Calculated properties

At the DFT-PBE level, RbAlF4 [P4/mmm] shows an E − E(P4/mbm) of 0.81 meV atom⁻¹. According to PET-OMat-S (machine-learned potential), PdPtNa4C4 [No. 164] has a Voigt–Reuss–Hill shear modulus of 22.70 GPa, a polycrystalline Young's modulus (Hill) of 58.95 GPa, an elastic modulus C11 of 50.27 GPa, an elastic modulus C12 of 20.42 GPa, an elastic modulus C13 of 14.15 GPa and an elastic modulus C33 of 371.7 GPa. At the r2SCAN+D4 level, AlB3N4 [No. 44] (6 GPa) shows a calculated band gap of 2.21 eV. According to PET-OMat-S (machine-learned potential), TiPd austenite has an E_f of -0.48 eV per atom. According to MS2, ordered W0.5Mo0.5O3 [No. 129] (remark: doubtful: the gap is so narrow that the bands may be inverted) has an electron effective mass m* of 0.23 m₀. At the DFT (LDA) level, MnFePtNi [P4mm] shows a net spin moment of 0.00 μ_B/atom. At the PBE+U level, Sr6V3FeO14 [Amm2] shows a cell volume per atom of 13.1 A^3/atom. At the rev-vdW-DF2 level, ScInAsCl [No. 160] (2 GPa) shows a minimum optical phonon frequency ω_min at the Γ point (imaginary modes negative) of 43.61 cm⁻¹. According to LAK, TiFe2SrO6 [No. 155] (remark: not the ground state) has a maximum site-projected spin moment of 4.107 μB. According to DFT-PBE, SnTiBa2O6 [No. 123] (6 GPa) (remark: doubtful) has an electron effective mass m* of 0.68 m₀. At the PW91 level, MnP-type PdSi [Pnma] (+1.5% biaxial strain in the (001) plane) shows a calculated band gap of 0.00 eV. As measured, unstrained PdSi (B31, Pnma) has a band gap of 0 eV (a metal, no gap). According to DFT-PBEsol, MoW2Si6 [No. 21] (remark: without LO-TO splitting) has a highest Γ-point phonon frequency of 421 cm⁻¹. At the DFT-PBEsol level, TaHfSi [No. 46] (constrained to the HfWSi lattice) shows a mean nearest-neighbour (NN) spacing of 2.598 angstrom and an average of the 4 shortest interatomic distances from the Ta site of 2.630 angstrom. According to r2SCAN+rVV10, ordered W0.5Mo0.5Te2 [No. 187] has an electron effective mass m* of 0.48 m₀. According to DFT-PBEsol, 2H-barium manganese trioxide [No. 194] (1.5 GPa) (remark: not the ground state) has a volume change of -1.555 %. According to DFT-PBEsol, Ni4ZrAs2 [No. 136] (biaxially strained by +2% in the (001) plane) has an out-of-plane strain normal to (001) of -2.032 %.